At the PBEsol level, AuAlS2 (R-3m) shows a hole effective mass (harmonic mean over directions) of 0.603 mₑ, a Voigt–Reuss–Hill shear modulus of 30.72 GPa, a Hill-averaged Young's modulus of 82.40 GPa, a C11 of 113.8 GPa and a C12 of 38.75 GPa.
At the r2SCAN level, CaBiTe3 (C2/m) shows a hole effective mass (harmonic mean over directions) of 0.339 mₑ.